Computed values

With MACE-MPA-0 (machine-learned potential), we obtain for the (100) surface of rutile VO2 (P42/mnm) (6.9 Å film) an E_surf of 0.83 J/m2.

With PBE, we obtain for the (100) IrCoSi2 surface (P2_1) (13.7 Å thick film) (remark: doubtful: it includes the strain energy of another functional's geometry) an E_surf of 2.13 J/m2.

With MACE-MPA-0 (machine-learned potential), we obtain for the (11-20) ferroelectric LiNbO3 surface (R3c) (5.2 Å thick film) an E_surf of 0.80 J/m2.

Calculations on the (100) surface of ThOS (P4/nmm) (7.9 Å film) with PBEsol yield an E_surf of 1.10 J/m2.

With PBEsol, we obtain for the (11-20) wurtzite ZnS surface (P6_3mc) (5.7 Å thick film) an E_surf of 0.51 J/m2.

With r2SCAN, we obtain for the (100) surface of PtNiSi2 (Pmn21) (3.5 Å film) an E_surf of 1.70 J/m2.

With PBE, we obtain for the (100) surface of LaRu2As2 (I4/mmm) (8.4 Å film) (remark: doubtful: it includes the strain energy of another functional's geometry) an E_surf of 1.27 J/m2.

With PBEsol, we obtain for the (100) W2MoSi6 surface (C2/m) (11.8 Å thick film) (remark: doubtful: it includes the strain energy of another functional's geometry) an E_surf of 2.79 J/m2.

Calculations on the (010) surface of NaNO2 (Imm2) (5.4 Å film) with PBEsol+D3(BJ) (remark: doubtful: it includes the strain energy of another functional's geometry) yield an E_surf of 0.47 J/m2.

Calculations on the (100) Li3GaAl2O6 surface (C2/m) (8.7 Å thick film) with SevenNet-0 (machine-learned potential) yield an E_surf of 1.79 J/m2.

With PET-MAD-S 1.6 (machine-learned potential), we obtain for the (10-10) surface of La3ScIn2 (P-3m1) (4.8 Å film) an E_surf of 0.95 J/m2.

Calculations on the (001) rock-salt SnP surface (22.4 Å thick film) with PBE (remark: doubtful) yield an E_surf of 0.44 J/m2.

Calculations on the (001) surface of Ba2IrO4 (I4/mmm) (19.6 Å film) with LDA yield an E_surf of 0.56 J/m2.

Calculations on the (110) ScVAl2 surface (Pmmm) (4.6 Å thick film) with MACE-MPA-0 (machine-learned potential) yield an E_surf of 1.17 J/m2.

Calculations on the (010) ZnSiPAs surface (Cc) (7.7 Å thick film) with r2SCAN yield an E_surf of 0.87 J/m2.

With PBEsol, we obtain for the (11-20) PbCdTe2 surface (R-3m) (6.7 Å thick film) an E_surf of 0.44 J/m2.

With PET-OMat-S (machine-learned potential), we obtain for the (10-10) surface of Hf2S (P63/mmc) (11.7 Å film) an E_surf of 1.86 J/m2.

With r2SCAN, we obtain for the (110) surface of TiTaSi4 (F222) (6.2 Å film) (remark: doubtful: it includes the strain energy of another functional's geometry) an E_surf of 2.60 J/m2.

With PBEsol+D3(BJ), we obtain for the (010) In2GaAs2Sb surface (Imm2) (6.5 Å thick film) (remark: doubtful: it includes the strain energy of another functional's geometry) an E_surf of 0.82 J/m2.

With MACE-MPA-0 (machine-learned potential), we obtain for the (110) L10 AuCu surface (P4/mmm) (16.0 Å thick film) an E_surf of 1.00 J/m2.

Calculations on the (11-20) ZrWTi2C4 surface (R-3m) (4.7 Å thick film) with PET-OMat-S (machine-learned potential) yield an E_surf of 3.08 J/m2.

With PBE, we obtain for the (100) In4GaAs2Bi3 surface (I-4m2) (6.9 Å thick film) an E_surf of 0.31 J/m2.

Calculations on the (010) InGaAlSb3 surface (Cm) (13.3 Å thick film) with r2SCAN (remark: doubtful: it includes the strain energy of another functional's geometry) yield an E_surf of 0.49 J/m2.

Calculations on the (010) KLaC2O6 surface (Cm) (5.2 Å thick film) with PBE+D4 (remark: doubtful: it includes the strain energy of another functional's geometry) yield an E_surf of 0.46 J/m2.

With r2SCAN, we obtain for the (110) zinc-blende AlAs surface (12.2 Å thick film) (remark: doubtful: it includes the strain energy of another functional's geometry) an E_surf of 0.86 J/m2.

With PBE, we obtain for the (010) monoclinic Ga2S3 surface (6.6 Å thick film) an E_surf of 0.35 J/m2.

Calculations on the (100) Ag3Sn surface (Pmmn) (4.8 Å thick film) with revPBE (remark: doubtful: it includes the strain energy of another functional's geometry) yield an E_surf of 0.36 J/m2.

Calculations on the (110) surface of rock-salt InN (Fm-3m) (9.8 Å film) with PBE yield an E_surf of 1.45 J/m2.

Calculations on the (101) Cu2TlSe2 surface (I4/mmm) (7.3 Å thick film) with PET-OMAD-S (machine-learned potential) yield an E_surf of 0.35 J/m2.

With WC, we obtain for the (110) B2 RhIn surface (11.3 Å thick film) (remark: doubtful: it includes the strain energy of another functional's geometry) an E_surf of 1.23 J/m2.

Calculations on the (001) surface of Ru2Al3 (I4/mmm) (14.3 Å film) with PET-MAD-S 1.6 (machine-learned potential) yield an E_surf of 1.46 J/m2.

Calculations on the (100) RuCoSi2 surface (P2_1) (9.1 Å thick film) with PBEsol yield an E_surf of 2.67 J/m2.